ZrPbTl$_{2}$S$_{4}$ (C2/c), CB electrons by HSE06 with spin–orbit coupling => Seebeck coefficient at 300 K (doping 1e+18 per cm³) -356 μV/K, Seebeck coefficient at 300 K (doping 1e+19 per cm³) -171 μV/K, Seebeck coefficient at 300 K (doping 1e+20 per cm³) -50 μV/K
AgBaSb (P6$_{3}$/mmc), hole transport by r2SCAN with spin–orbit coupling (remark: The undoped crystal's own electrons and holes change the coefficient by 10 μV/K or more up to 10¹⁸ per cm³ at 300 K, up to 10¹⁹ at 600 K and up to 10¹⁹ at 900 K, and the second set's often at heavier doping and lower temperature too. Those values hang on the gap, and on giving electrons and holes the same relaxation time. r2SCAN usually makes a gap too narrow. HSE06 gives these bands a gap of 0.33 eV) => Seebeck coefficient at 300 K (doping 1e+18 per cm³) 185 μV/K, Seebeck coefficient at 300 K (doping 1e+19 per cm³) 87 μV/K, Seebeck coefficient at 300 K (doping 1e+20 per cm³) 45 μV/K